Computed values

GGA-PBEsol run on Al6SbAs5 (10-10) (P31m), 12.2 Å film finished: mean nearest-neighbour (NN) spacing = 2.454 angstrom, film thickness measured between the outermost atomic centers = 10.68 angstrom, minimum interatomic distance = 2.397 angstrom
PET-OMat-S (machine-learned potential) run on TiCrO4 (Cmmm) finished: average volume per atom = 10 Å^3/atom
GGA-PBEsol run on ordered GeZr0.5Ti0.5O4 (C222), neutral O self-interstitial, 36-atom cell finished: maximum atomic displacement in the host lattice = 0.247 angstrom
HSE06@PBE run on akimotoite (MgSiO3) (R-3), (0001) surface, 4.6 Å film finished: calculated bandgap = 4.7 eV; vs measured: bulk MgSiO3 (enstatite, Pbca): band gap = 8.8 eV (300 K, normal-incidence specular reflectance)